Formula & Space group & System & Theory & Bulk resistivity at room temperature [μΩ-cm] \\
\hline
PtMoW$_2$ & P4/mmm & - & r²SCAN & 15 \\
TaHf2AlB8 & P6/mmm & - & r²SCAN & 14 \\
V2W3N5 & P-6m2 & - & GGA-PBEsol & 19 \\
ordered Mg$_{0.5}$Zn$_{0.5}$Lu & P4/mmm & at the lattice parameters of MgLa$_2$Zn & GGA-PBEsol & 44 \\
ordered Hf$_{1.5}$Zr$_{0.5}$Al & P$\bar{3}$m1 & - & GGA-PBEsol & 45 \\
Ga$_4$BaSi$_3$ & P4/mmm & at the lattice parameters of BaGa$_4$Al$_3$ & GGA-PBEsol & 27 \\
NiNbSi & I4/mmm & at the lattice parameters of ZrNiSi & GGA-PBEsol & 37 \\
Zr2SnC MAX phase & P63/mmc & - & GGA-PBEsol & 17 \\
Ti3Mo5 & Im-3m & - & r²SCAN & 24 \\
AlLa$_3$O & Pm$\bar{3}$m & shear strain of +3.38% between the [110] and [001] directions & r²SCAN & 24 \\
L12 Rh$_3$Ta & - & - & r²SCAN & 8 \\
AlSr & R$\bar{3}$m & - & GGA-PBEsol & 34 \\